First-principles data

Compound	Symmetry	Method	Remark	Magnetization M [μB per atom]
tetragonal VMn2Au	P4/mmm, tetragonal	r2SCAN	-	0.00
Sr16AuTi6TaO32	P4/mmm	r2SCAN	-	0.00
monoclinic Pb(CO3)2	P2_1/c, monoclinic	r2SCAN	-	0.00
Ni6V2O9	P-31c	PBE0	-	0.00
tetragonal Sc2HfTiIr4	P4/mmm, tetragonal	r2SCAN	-	0.00
monoclinic Rb4NaVWO4F8	P2_1/m, monoclinic	r²SCAN+rVV10	-	0.00
rhombohedral CoMnSnF6	R3, rhombohedral	HSE06	-	0.22
triclinic Li3CuGa2Al2Ge8N16	P1, triclinic	r2SCAN	-	0.00
hexagonal Cs2La6Ge5Se7	P-62m, hexagonal	r2SCAN	-	0.00
monoclinic MoIn31Sn16Te16	P2, monoclinic	r²SCAN+rVV10	-	0.00
rhombohedral KVF6	R-3m, rhombohedral	r2SCAN	-	0.00
triclinic Mg15TiV4O20	P-1, triclinic	r²SCAN+U	the magnetic order is undecided	0.00